{"compound": "BaMn2C2", "space_group": "I4/mmm", "system": "(100) surface, 8.9 Å film", "method": "GGA-PBEsol", "E_surf [J/m^2]": 1.8}
{"compound": "tetragonal Ga5ScZn", "space_group": "P4/mmm, no. 123", "system": "neutral B interstitial (B_i), 28-atom supercell", "method": "r²SCAN", "largest displacement magnitude among host-lattice atoms [angstrom]": 1.054}
{"compound": "SrTiN2", "space_group": "P4/nmm", "system": "(100) surface, 17.3 Å film", "method": "HSE", "CBM depth below vacuum [eV]": 1.7}
{"compound": "rhombohedral Ag2Cu3Pt(11-20) surface", "space_group": "R3m, no. 160", "system": "6.8 Å slab", "method": "r²SCAN", "average nearest-neighbor distance [angstrom]": 2.528, "slab thickness between the outermost nuclei [angstrom]": 5.744, "minimum interatomic distance [angstrom]": 2.387}
{"compound": "tetragonal PdTa", "space_group": "P4/nmm, no. 129", "system": "Bi at the Ta position (BiTa), 1 of 16 replaced", "method": "r²SCAN", "DOS within ~0.4 eV of EF [states/eV per atom]": 0.499}
{"compound": "monoclinic Al3As5Ga3N", "space_group": "Pm, no. 6", "method": "HSE", "DOS within ~0.4 eV of EF [states/eV per atom]": 0.009}
{"compound": "orthorhombic HfNiSi2Ti", "space_group": "Pmc21, no. 26", "method": "r²SCAN", "V/N [Å3/atom]": 15}
{"compound": "hexagonal Ga3Pd2Sr", "space_group": "P6/mmm, no. 191", "method": "GAM", "heat of formation [eV per atom]": -0.6}
{"compound": "tetragonal LaSiZn3", "space_group": "I4mm, no. 107", "system": "neutral La-on-Zn antisite (LaZn) (4-fold site), pure-element reservoirs, 25-atom supercell", "method": "r²SCAN", "formation energy [eV]": 2.2}
{"compound": "tetragonal PdPt4Zn5", "space_group": "P4/mmm, no. 123", "method": "PET-MAD-S 1.6 (machine-learned potential)", "remark": "without LO-TO splitting", "ω_max(Γ) [cm-1]": 222}
{"compound": "orthorhombic Ga6HfTi5(001) surface", "space_group": "Immm, no. 71", "system": "11.9 Å slab", "method": "r²SCAN", "computed band gap [eV]": 0.0}
{"compound": "tetragonal C2N2Ti3V", "space_group": "P4/mmm, no. 123", "method": "optB88-vdW", "DOS within ~0.4 eV of EF [states/eV per atom]": 0.450}
{"compound": "orthorhombic HfPbS4Sr", "space_group": "Cmmm, no. 65", "method": "GGA-PBEsol", "remark": "doubtful", "hole effective mass (harmonic mean over directions) [m_e]": 0.947}
{"compound": "monoclinic CoFe2Ni5Pt", "space_group": "Cm, no. 8", "method": "MACE-MPA-0 (machine-learned potential)", "heat of formation [eV per atom]": -0.1}
{"compound": "tetragonal CrPt5", "space_group": "P4/mmm, no. 123", "method": "r2SCAN+rVV10", "remark": "doubtful: it includes the strain energy of another functional's geometry", "heat of formation [eV per atom]": -0.1}
{"compound": "trigonal Ge12SiSn3", "space_group": "P3m1, no. 156", "system": "neutral F interstitial (F_i), 48-atom supercell", "method": "r2SCAN+D3(BJ)-ATM", "remark": "doubtful", "net spin magnetic moment per cell [μB]": 0.363, "highest spin magnetic moment among all atomic sites [μB]": 0.033}
{"compound": "Ge", "space_group": "P43212", "method": "HSE", "computed band gap [eV]": 1.0}
{"compound": "hexagonal LaMgSn", "space_group": "P63/mmc, no. 194", "system": "Al at the Sn position (AlSn), 1 of 12 replaced", "method": "GGA-PBEsol", "substitution energy E_sub [eV]": 1.2}
{"compound": "Mn2NiO8", "system": "Tc at the Mn position (TcMn) in a sheet, 1 of 6 replaced", "method": "HSE12", "ionization potential (IP) [eV]": 9.8}
{"compound": "Fe6Al2B", "space_group": "P-62m", "system": "neutral Al-on-Fe antisite (13-fold site), 27-atom cell", "method": "HSE", "DOS within ~0.4 eV of EF [states/eV per atom]": 0.293, "DOS spin polarization near EF [%]": -48.99, "net spin magnetic moment per cell [μB]": 42.96, "highest spin magnetic moment among all atomic sites [μB]": 2.877}
{"compound": "WReSe4", "space_group": "Pmmn", "system": "sheet, 3 layers", "method": "r2SCAN+D3(BJ)", "average nearest-neighbor distance [angstrom]": 2.504, "height difference Δz between the highest and lowest atoms [angstrom]": 16.65, "mean spacing of neighbouring layers [angstrom]": 6.558}
{"compound": "tetragonal BiGa2P(110) surface", "space_group": "I-42d, no. 122", "system": "6.2 Å slab", "method": "SCAN", "computed band gap [eV]": 0.0}
{"compound": "trigonal P2Pb3Se6", "space_group": "P-3, no. 147", "method": "GGA-PBEsol", "remark": "doubtful", "static dielectric constant ε0": 31}
{"compound": "tetragonal Fe7Ir(100) surface", "space_group": "I4/mmm, no. 139", "system": "8.0 Å slab", "method": "r2SCAN+rVV10", "DOS within ~0.2 eV of EF [states/eV per atom]": 0.727, "highest spin magnetic moment among all atomic sites [μB]": 3.104}
{"compound": "double perovskite Ba2O6OsY", "system": "Zr at the Y position (ZrY), 1 of 4 replaced", "method": "HSE", "remark": "not the ground state; doubtful", "computed largest energy gap near the Fermi level [eV]": 0.335, "net spin magnetic moment per cell [μB]": 1}
{"compound": "monoclinic Ag2Au9Sr3", "space_group": "C2/m, no. 12", "system": "neutral B interstitial (B_i), 28-atom supercell", "method": "rVV10", "DOS within ~0.4 eV of EF [states/eV per atom]": 0.327}
{"compound": "hexagonal Al3AuPt2Zr3(10-10) surface", "space_group": "P-62m, no. 189", "system": "11.8 Å slab", "method": "r²SCAN", "work function Φ [eV]": 3.6}
{"compound": "SrCaWO5", "space_group": "P1", "method": "r²SCAN", "remark": "doubtful", "hole effective mass (harmonic mean over directions) [m_e]": 2.900}
{"compound": "orthorhombic NbO9Sr3Ti2", "space_group": "Cmmm, no. 65", "method": "BLYP", "DOS within ~0.4 eV of EF [states/eV per atom]": 0.189}
{"compound": "trigonal PPdSc", "space_group": "P31m, no. 157", "system": "neutral Sc-on-Pd antisite (ScPd), 27-atom supercell", "method": "GGA-PBEsol", "DOS within ~0.4 eV of EF [states/eV per atom]": 0.399}
{"compound": "SrMgZn", "system": "(001) film, about 8 Å thick (on the ordered crystal's own axes), with Eu for the outermost Sr", "method": "LDA+U+SOC", "net spin moment [μB/atom]": 2.4}
{"compound": "RuIr2Co", "space_group": "P4/mmm", "system": "(110) surface, 3.8 Å film", "method": "optPBE-vdW", "computed band gap [eV]": 0.0}